First-principles data

Within PBEsol, the (010) face of orthorhombic Sn2Gd (Cmcm, orthorhombic) (8.1 Å slab) is found to have an average nearest-neighbour interatomic distance of 3.101 Å, a slab thickness between the outermost nuclei of 5.735 Å and a separation of the closest pair of atoms of 3.087 Å.
The (110) face of orthorhombic HgCu2GeSe2Te2 (Fmm2, orthorhombic) (8.9 Å slab) was studied in r2SCAN, where its average nearest-neighbour interatomic distance equals 2.452 Å, its slab thickness between the outermost nuclei equals 8.526 Å and its separation of the closest pair of atoms equals 2.319 Å.
Within PBEsol, a slab model of the (100) surface of MgK2GeSe4 (~12 Å thick, indexed on the ordered crystal's axes, outermost Se replaced by Te) is found to have an average nearest-neighbour interatomic distance of 2.677 Å, a thickness between the outermost atoms of 11.25 Å and a substituent–host nearest-neighbor distance in the film of 2.579 Å.
The (001) face of orthorhombic scandium sesquitelluride (Fddd, orthorhombic) (12.2 Å slab) was studied in HSE06, where its average nearest-neighbour interatomic distance equals 2.840 Å, its slab thickness between the outermost nuclei equals 10.49 Å and its separation of the closest pair of atoms equals 2.772 Å.
Within r2SCAN, the (001) face of tetragonal NbScGe (P4/nmm, tetragonal) (7.4 Å slab) is found to have an average nearest-neighbour interatomic distance of 2.797 Å, a slab thickness between the outermost nuclei of 4.959 Å and a separation of the closest pair of atoms of 2.774 Å.
The (11-20) face of trigonal Ni3PdGeSi (P3m1, trigonal) (7.9 Å slab) was studied in r2SCAN, where its average nearest-neighbour interatomic distance equals 2.327 Å, its slab thickness between the outermost nuclei equals 6.446 Å and its separation of the closest pair of atoms equals 2.219 Å.
The (11-20) face of rhombohedral Zn2CdMg2Se5 (R3m, rhombohedral) (8.2 Å slab) was studied in HSE06, where its average nearest-neighbour interatomic distance equals 2.477 Å, its slab thickness between the outermost nuclei equals 6.952 Å and its separation of the closest pair of atoms equals 2.393 Å.
Within r2SCAN, the (010) face of orthorhombic Ru3TaTi2 (Cmmm, orthorhombic) (6.5 Å slab) is found to have an average nearest-neighbour interatomic distance of 2.641 Å, a slab thickness between the outermost nuclei of 4.481 Å and a separation of the closest pair of atoms of 2.591 Å.
Within r2SCAN, the (100) surface of MoPt2 (Immm) (6.9 Å film) is found to have an average nearest-neighbour interatomic distance of 2.628 Å, a slab thickness between the outermost nuclei of 5.352 Å and a separation of the closest pair of atoms of 2.535 Å.
The (100) surface of Nb2Co2In (P4/mbm) (7.0 Å film) was studied in r2SCAN, where its average nearest-neighbour interatomic distance equals 2.481 Å, its slab thickness between the outermost nuclei equals 5.358 Å and its separation of the closest pair of atoms equals 2.394 Å.
Within HSE06, the (100) surface of CuTa2O6 (P-1) (14.6 Å film) (remark: not the ground state) is found to have an average nearest-neighbour interatomic distance of 1.864 Å, a slab thickness between the outermost nuclei of 13.09 Å and a separation of the closest pair of atoms of 1.792 Å.
Within r2SCAN, the (110) face of cubic Co2NbMg (Fm-3m, cubic) (10.6 Å slab) is found to have an average nearest-neighbour interatomic distance of 2.536 Å, a slab thickness between the outermost nuclei of 9.019 Å and a separation of the closest pair of atoms of 2.458 Å.